DFT results

With DFT-r2SCAN, we obtain for La3CuO2Se3 (space group Pnma) an electron mass (along b) of 0.50 m_e, an electron mass (along a) of 5.8 m_e and an electron mass (along c) of 7.7 m_e.